Computed values

## bulk GaF3 [R-3c], etch reaction GaF3(s) + 2 CH3SH(g) → GaF(SCH3)2(g) + 2 HF(g)
HSE06-D3(BJ)//r2SCAN+rVV10 results
remark: only r2SCAN+rVV10 has a lab check's verdict
ΔE_rxn per atom removed (overall reaction): 1.99 eV

## rutile germanium(IV) oxide, nearest-neighbor Ga_{Ge}–v_{O} pair, charge -1, atom: Ge with 5 O at 1.91 to 1.95 Å, 1.8 Å from the defect
HSE06 ΔSCF on r2SCAN geometries results
remark: such values missed their lab check
Ge 2p core-electron binding energy shift (ΔCEBE) relative to the pristine lattice: -1.09 eV

## Co [P63/mmc], free-standing 1.84 nm thick (11-20) film, 15 atomic layers, 300 K, current along [1-100]
r2SCAN on rescaled PBEsol geometries results
remark: not checked against measurements; a lower magnetic state may have been missed
ballistic conductance per unit width: 21.1 G₀/nm
ballistic conductance per unit cross-sectional area: 0.881 ×10¹⁵ S/m²
ballistic conductance per unit area normalised by its bulk value: 0.856
bulk-normalized conductivity (CRTA, same τ as bulk): 0.813
majority-spin fraction of the ballistic conductance: 54 %

## 4H-carborundum, nearest-neighbor B_{Si}–Cl_{C} pair, 4H polytype, charge +1, spin 1/2, on the hexagonal site of C and the quasi-cubic site of Si, about C1 symmetry, nucleus: Cl with 3 Si at 2.20 to 2.48 Å and 1 B at 2.36 Å, part of the defect, 2.48 Å from the atom with the most spin
DFT-HSE06 results
remark: the isotropic part lacks core polarization; in a test radical the isotropic part was over 25% off the all-electron value
isotropic hyperfine parameter A_iso of chlorine-35: 59.4 MHz
anisotropic ³⁵Cl hyperfine parameter b (A∥ = a + 2b): 1.71 MHz

## entrance-channel complex of the protolysis GaF3(g) + CH3CH(CH3)OH(g) → Ga(CH3CH(CH3)O)F2(g) + HF(g), spin multiplicity 1
r2SCAN-D4//ωB97X-D3(BJ) results
remark: not checked against measurements
enthalpy relative to the separated reactants at 298 K: -137.7 kJ mol⁻¹

## amorphous SiO2 surface with F at an areal density of 4.1 atoms/nm², C atom (in C4H8O; bonded to 2 H and 2 C; one of 2 alike) of reacted butanal (inserted into a surface Si-O bond), surface concentration Γ = 0.69 nm⁻²
HSE06 ΔSCF on r2SCAN+rVV10 geometries results
remark: not checked against measurements; one small patch, and a learned potential made the glass; the surface is metastable, as it has a lower form; other products may be lower
core-level C 1s binding-energy shift (relative to C bonded to 2 H and 2 C in gaseous butanal, a mean over 2 such atoms): -0.65 eV

## hydroxylated (-111) surface of monoclinic HfO2 with 2.3 terminal and 2.3 bridging OH groups per nm², surface Hf atom (bonded to 6 O, and to O of the adsorbate; 1.9 Å below the adsorbate-free surface's top heavy atom; one of 2 alike) beside the adsorbed product of the step Cr(CO)6 → Cr(CO)5* + CO, surface concentration Γ = 0.76 nm⁻²
r2SCAN ΔSCF on r2SCAN+rVV10 geometries results
remark: its lab check passed, but had no case like this; the product may have lower forms; less sure, as electrons probably drifted into a level that the hole pulls down; less sure for a transition metal in a compound
hafnium 4f7/2 core-electron binding energy shift (ΔCEBE) from the same level in the substrate: 0.16 eV
Hf 4f7/2 final-state shift vs. the substrate line: 0.03 eV

## tetragonal rutile tin(IV) oxide, Se_{O} defect, neutral, Se relaxed off-center, defect concentration 1 × 10²⁰ cm⁻³, directionally averaged
PBEsol (partly with r2SCAN force constants) + T-matrix and Boltzmann transport results
remark: the same calculation in r2SCAN missed its lab check
phonon heat conductivity at a temperature of 200 K: 37.5 W m-1 K-1
phonon heat conductivity at a temperature of 400 K: 20.1 W m-1 K-1
phonon heat conductivity at a temperature of 600 K: 13.8 W m-1 K-1

## Sn adatom on Mo(211)
r2SCAN+rVV10 results
remark: the slab's magnetism may be an artefact
energy change upon incorporation by exchange with a surface atom: 1.071 eV

## the reaction SiI2CH3* → SiICH3* + I* on Si/Ti-terminated C54-TiSi2(131) (axes a < b < c)
RPBE//rev-vdW-DF2 results
activation barrier relative to the adsorbed reactant: 0.03 eV

## reaction Pt(CO)* → Pt* + CO* on Si-terminated PtSi(011) (axes b < a < c) precovered with 5.1 Cl per nm², slab area 1.58 × 10⁻¹⁴ cm² per cell
RPBE//rev-vdW-DF2 results
remark: the surface itself rearranges; the top lies below the separated reactants or products
activation barrier relative to the adsorbed reactant: 1.57 eV
reverse barrier referenced to the products adsorbed separately: -0.03 eV
transition-state destabilisation relative to the clean surface, both energies referenced to the gas (positive = less stable): 0.83 eV

## zinc-blende gallium monophosphide [F-43m], diffusion of interstitial Pd, path: the lowest for long-range travel, charge 0
DFT-r2SCAN results
remark: not checked against measurements
migration energy: 0.40 eV
activation volume for migration (positive when the barrier increases with pressure): 2.9 Å3
biaxial strain sensitivity of the activation energy for migration, (001) plane, tension positive, signed minimum over orientations: -20 meV/%
rate of change of the diffusion barrier with equibiaxial tensile strain in the (001) plane, highest value over orientations: -14 meV/%
smallest signed change in migration barrier per unit tensile strain over all orientations, uniaxial stress along [110]: -23 meV/%
largest (most positive) strain coefficient of the migration energy among orientations, under uniaxial tension along [110]: 9 meV/%

## P42/nmc ZrO2 with 1.56% of the anion sites occupied by N and 1.56% by F, fully relaxed Zr32O62NF supercell
HSE06 on r2SCAN+rVV10 geometries results
remark: the same calculation in r2SCAN+rVV10 missed its lab check
energy relative to the polar o-phase (Pca2_1): 36.6 meV per formula unit

## sphalerite (zinc monosulfide), Sn_{S} defect, Δμi = 0 for all elements, relative to the elemental phases
DFT-HSE06 results
remark: not checked against measurements
E_form at the VBM (q = -1): 7.51 eV
E_form at the VBM (q = -2): 10.55 eV

## ZnTe [F-43m], interstitial K
DD-RSH-CAM results
remark: this charge state isn't settled
distance between K and its nearest neighbor Te in the -1 charge state: 3.01 Å

## gallium(III) antimonide [F-43m], Zn_Ga at the Ga core of the 30° Shockley partial dislocation, Burgers vector 1/6⟨112⟩, line along ⟨110⟩, glide plane (111), core structure: glide set, with its core atoms paired along the line, one defect per 17.3 Å of line
DFT-r2SCAN results
nearest-neighbour distance of Zn in the bulk, charge state -1: 2.62 Å
Löwdin atomic charge on Zn in the bulk (q = -1): 1.17 e

## copper monoiodide [F-43m], (111)[11-2] shear loading, all other σij = 0
DFT-r2SCAN results
remark: this method missed its lab check; another distortion may set in much earlier
ideal shear strength τ_max (first peak of true stress vs. strain): 2.35 GPa
theoretical shear strength normalised by the shear modulus: 0.204

## the reaction Ta(CH3)3Cl2* + H* → Ta(CH3)3Cl* + HCl* on Al-terminated Al3Ta(110) precovered with 17.2 H per nm², 1.4 nm² cell
r2SCAN+rVV10//rev-vdW-DF2 results
remark: the same calculation in rev-vdW-DF2 missed its lab check on clean surfaces' barriers; the surface itself rearranges; the layer rearranges into a higher form than its reference, and a lower one may exist; the barrier may be too high, as the path starts above the reactants' lowest state; the search may have missed a lower arrangement of the layer; may include a further rebuilding of the surface; the path's real top is probably higher; a lower path may have been missed; only an estimate, as no saddle converged
activation energy relative to the separately adsorbed reactants: 3.67 eV

## hydroxylated α-Al2O3(0001) with a bridging OH density of 15.3 nm⁻², band of the symmetric C-H stretch of CH3 bonded to N (2 modes per cell) at the reacting site before the step O-H* + O-SiMe2(NMe2)* → (O)2SiMe2* + HNMe2 (earlier: SiMe2(NMe2)2 binds at O-H and loses NMe2 as HNMe2), computational cell 1.4 nm² in area
r2SCAN+rVV10 results
remark: such values missed their lab check in r2SCAN+rVV10
intensity-weighted band center in the harmonic approximation: 2940 cm^-1
Morse-estimated fundamental ν01: 2804 cm^-1
harmonic wavenumber with deuterium substituted for hydrogen: 2115 cm^-1

## Ge(100)(2×1) with two F atoms per dimer (one on each Ge), etch step (*Ge)GeF3 + HCl(g) → *GeH + GeClF3(g) (HCl breaking the last Ge-Ge back bond; once the site has reacted with 2 F2), simulation box with 1.28 nm² in-plane area
HSE06-D3(BJ)//r2SCAN+rVV10 results
remark: not checked against measurements; a better way to the gas may need less; may include the relief of strain in an etched pit; other bonds change too
desorption energy of the gas-phase product: 0.56 eV

## w-aluminium nitride, nearest-neighbor B_{Al}–Sc_{Al} pair, charge +1, spin 1/2, about Cs symmetry, nucleus: Al with 4 N at 1.88 to 1.90 Å, 4.61 Å from the atom with the most spin, mean of 2 alike
PBEsol on HSE06 geometries results
remark: the isotropic part lacks core polarization
isotropic component of the aluminum-27 hyperfine interaction: 2.78 MHz
b(²⁷Al) = (A∥ − A_iso)/2: 1.50 MHz

## ordered Mg0.125Zn0.875Se [F-43m], I_{Se} defect, ordered alloy, 16e site, 4 Zn neighbours at a mean 2.47 Å
DD-RSH-CAM results
remark: a further charge may be stable; this method missed its lab check
q_max (stable charge states): 1 e
minimum stable charge q_min: 0.00 e

## Si(110), with one H on each top Si atom, etch step (*Si)SiH3 + *Si-H → *Si-*Si + SiH4(g) (SiH4 leaving, with a neighbour's H; once the site has reacted with 2 H2), 1.25 nm² cell
RPBE//r2SCAN+rVV10 results
remark: r2SCAN+rVV10 missed its lab check on barriers; a higher saddle may lie on the way; the saddle covers only part of the step
activation energy: 0.95 eV

## Pca2₁ Hf0.5Zr0.5O2 with Mg on 3.12% and Ta on 6.25% of the cation sites, 0 GPa, Zr15Hf14Ta2MgO64 quasirandom supercell, single configuration
DFT (LDA) results
remark: not checked against measurements
a-axis length: 5.189 Å
unit-cell dimension along the b axis: 4.982 Å
unit-cell dimension along the c axis: 5.005 Å

## (CH3)3CNH2 adsorbed on Ir(111) precovered with 1.9 hfac per nm², 1.61 nm² cell, hfac: hexafluoroacetylacetonate
optB88-vdW//rev-vdW-DF2 results
remark: the same calculation in rev-vdW-DF2 missed its lab check on clean surfaces
ΔE_ads (negative for stable adsorption): -2.10 eV

## reaction HCOOH* → COOH* + H* on Rh(111) precovered with 1.3 hfac per nm², 1.57 nm² cell, hfac: hexafluoroacetylacetonate
optB88-vdW//rev-vdW-DF2 results
remark: the same calculation in rev-vdW-DF2 missed its lab check on clean surfaces' barriers; any barrier to entering the layer is left out
transition-state level on the energy profile, with the gas-phase reactant as zero: -0.43 eV

## rock-salt magnesium monoxide, Tc_{Mg} defect, M_tot = 1 μ_B at q = 0, M_tot = 0 μ_B at q = -1
HISS results
remark: such values missed their lab check
reorganisation energy λ for q = 0, starting at the q = -1 equilibrium geometry: 1.24 eV
Huang–Rhys factor for lattice relaxation after the charge-state change -1 → 0, evaluated in charge state 0: 16
effective vibrational energy ħΩ of the charge 0 state along the 0/-1 configuration coordinate: 75 meV
reorganisation energy λ for q = -1, starting at the q = 0 equilibrium geometry: 1.27 eV
Huang–Rhys factor for lattice relaxation after the charge-state change 0 → -1, evaluated in charge state -1: 16
effective vibrational energy ħΩ of the charge -1 state along the 0/-1 configuration coordinate: 74 meV

## 5-layer WSe2 (stacking AbA, CaC, AbA, BcB, CaC), registry given bottom first, anions in caps
optB86b-vdW results
remark: not checked against measurements; sensitive to the choice of valence shells
interlayer E_bind (per interface): 24.83 meV/Å²

## a free-standing (001) film of 6 cation layers cut from antipolar orthorhombic (Pbca) ZrO2, indexed on a 10.1 × 5.3 × 5.1 Å cell, bare, doped with 1 Ge for Zr per 53 Å² cell, dopants in the middle layers
r2SCAN+rVV10 results
remark: not checked against measurements
mean effective co-ordination number of germanium: 5.7
average bond length around germanium: 1.935 Å
mean Ge Bader charge: 2.48 e
mean change in the vectors of bonds distant from the dopant sites: 0.04 Å

## O diffusion toward the bulk at the Cu(111) surface, adsorbed oxygen at 5.9 atoms per nm² (3 per cell), only the most loosely bound atom below the surface, moving from its most favorable site at most 2.15 Å deep to the most favorable one between 2.15 and 4.3 Å deep
rev-vdW-DF2 results
remark: not checked against measurements; a host atom moved far off its site; the saddle leads to a state with another adatom moved
overall activation energy (no ZPE): 1.11 eV
change in the energy barrier on including zero-point energy: 0.02 eV

## amorphous ternary oxide containing indium and zinc in a mole ratio of 2 to 1, In atom (bonded to 6 O; 3.75 Å from the defect) at an O vacancy holding one H (charge -1; as H on metal; the missing O was bonded to 3 In; nearest metals In at 1.7 Å, In at 2.3 Å, In at 2.5 Å, In at 3.0 Å and In at 3.0 Å)
DFT-r2SCAN results
remark: such values missed their lab check, which had only other elements; a learned potential made the glass; the structure isn't a minimum in HSE06; it may ionize in a larger cell; metals trap two of the electrons, and in HSE06 such forms are almost never as stable as charge +1
¹¹⁵In nuclear quadrupole coupling constant (C_Q): 146 MHz
quadrupolar asymmetry: 0.42

## CH3F/HfSi(210) adsorption system (Si-terminated surface, crystal axes chosen so that b < c < a)
r2SCAN+rVV10//rev-vdW-DF2 results
remark: the same calculation in rev-vdW-DF2 missed its lab check
ΔE_ads (negative for stable adsorption): -0.73 eV
reaction energy to form it from the gases CH4, HF and H2: 0.47 eV